DFT results

formula, system, theory, remark, "⟨ICOHP⟩ of intact Rh–Rh back bonds, before modification, surface Rh sites taking up 1 added Cl [eV]", "mean ICOHP per intact Rh–Rh back bond in the modified surface, surface Rh carrying 1 added Cl [eV]"
initially clean Rh(100) after adsorption of 0.9 Cl atoms per nm², A = 1.15 nm² per surface cell, r²SCAN+rVV10, from a provisional projection; its electronic state is in doubt, -1.33, -1.23